First-principles data

[BEEF-vdW] NiBi2F8, sheet: largest single-site spin moment (m_max) = 1.698 Bohr magnetons
[DFT-PBEsol] ScCoPtGa (space group F-43m), (110) surface, 8.7 Å film: average distance from each atom to its closest neighbor = 2.557 Å, film thickness t from the outermost nuclear positions = 6.787 Å, shortest interatomic distance d_min = 2.444 Å